formula; symmetry; system; theory; remark; surface energy γ [J/m^2]
ordered W0.5Mo0.5Ni2(100) slab; #12; film 15.2 angstroms in thickness; PET-OMat-S (machine-learned potential); -; 2.50
SrFe2As2; I4/mmm; (101) surface, 3.8 Å film; r²SCAN; doubtful: it includes the strain energy of another functional's geometry; 0.74